{"compound": "Co₂PdRu₂Si₁₀", "space_group": "No. 160", "method": "MACE-MPA-0 (machine-learned potential)", "shear modulus (Hill average) [GPa]": 23.40, "Young's modulus (Hill average) [GPa]": 66.98, "elastic constant C11 [GPa]": 189.2, "elastic constant C12 [GPa]": 134.8, "elastic constant C13 [GPa]": 151.7, "elastic constant C33 [GPa]": 219.3}